Simulation summary

CaF2 (111) deposited on InGaO3 (0001) by r²SCAN+rVV10 -> separation work 0.798 J m⁻², shortest interatomic distance across the interface 1.86 Å, interface dipole (ID) -1.14 eV
KF (100)/ZnGa2S4 (100) heterointerface by r²SCAN+rVV10 with HSE06 band edges -> barrier height for holes going from KF to ZnGa2S4 -0.0708 eV, barrier height for electrons going from ZnGa2S4 to KF 4.76 eV
F-43m AlAs(110) on Pnnm InS(010) by r²SCAN+rVV10 with HSE06 band edges -> barrier height for holes going from AlAs to InS 0.150 eV, barrier height for electrons going from InS to AlAs 0.243 eV
HfSiO4 (100)/Bi2O2Se (101) heterointerface by r²SCAN+rVV10 with HSE06 band edges -> barrier height for holes going from HfSiO4 to Bi2O2Se -4.41 eV, barrier height for electrons going from Bi2O2Se to HfSiO4 1.94 eV
In2O3 (100)/NaMgAs (001) heterointerface by r²SCAN+rVV10 with HSE06 band edges -> barrier height for holes going from In2O3 to NaMgAs -2.68 eV, barrier height for electrons going from NaMgAs to In2O3 -1.83 eV
Pt (100) deposited on Ca4P2O (001) by r²SCAN+rVV10 -> shortest interatomic distance across the interface 2.46 Å, interface dipole (ID) 3.48 eV
AlGaAs (12.5% Al)/In0.125Ga0.875As0.6875P0.3125 heterojunction, strained to GaAs (001) by HSE06 + spin-orbit coupling -> barrier height for electrons going from Al0.125Ga0.875As to In0.125Ga0.875As0.6875P0.3125 -0.0369 eV, barrier height for holes going from Al0.125Ga0.875As to In0.125Ga0.875As0.6875P0.3125 0.0372 eV, theoretical band gap of Al0.125Ga0.875As 1.44 eV, theoretical band gap of In0.125Ga0.875As0.6875P0.3125 1.44 eV
In0.4375Al0.5625P/Zn0.4375Cd0.5625S on Ge(110) by HSE06 + spin-orbit coupling (remark: this method failed a lab check: barrier for electrons) -> barrier height for electrons going from In0.4375Al0.5625P to Zn0.4375Cd0.5625S -0.479 eV
MnF2 (110)/BeTe (110) heterointerface by r²SCAN+rVV10 with HSE06 band edges -> barrier height for holes going from MnF2 to BeTe -2.53 eV, barrier height for electrons going from BeTe to MnF2 -0.0916 eV
TaNiB in Pnma by DFT (r2SCAN) -> formation enthalpy -0.67 eV/atom
PrMg2 (111) deposited on hexagonal GaN (10-10) by r²SCAN+rVV10 -> shortest interatomic distance across the interface 2.63 Å, interface dipole (ID) -0.714 eV
InP/Al0.4375Ga0.5625As0.0625Sb0.9375 heterojunction, strained to InP (001) by HSE06 + spin-orbit coupling -> barrier height for electrons going from InP to Al0.4375Ga0.5625As0.0625Sb0.9375 0.624 eV, barrier height for holes going from InP to Al0.4375Ga0.5625As0.0625Sb0.9375 -1.08 eV, theoretical band gap of InP 1.38 eV, theoretical band gap of Al0.4375Ga0.5625As0.0625Sb0.9375 0.933 eV
Pt (100) deposited on ScF3 (100) by r²SCAN+rVV10 -> shortest interatomic distance across the interface 2.23 Å, interface dipole (ID) 0.0419 eV
Im-3m W(111) on Pm-3m ZrRu(111), fit 3 by r²SCAN+rVV10 -> separation work 6.56 J m⁻², shortest interatomic distance across the interface 2.67 Å, V_CPD 0.0896 eV
Nd2O3 (0001)/YOF (0001) heterointerface by r²SCAN+rVV10 with HSE06 band edges (remark: 4f levels left out) -> barrier height for holes going from Nd2O3 to YOF -0.272 eV, barrier height for electrons going from YOF to Nd2O3 -1.66 eV
film of Pt (100) on orthorhombic CsPbBr3 (010), fit 2 by r²SCAN+rVV10 with HSE06 band edges (remark: this method failed a lab check: a barrier's change between two metals on one substrate) -> p-type SBH 0.398 eV